We ran HSE06@PBE on monoclinic GeMg6Se8Zn (C2/m) and found that its calculated band gap is 1.23 eV.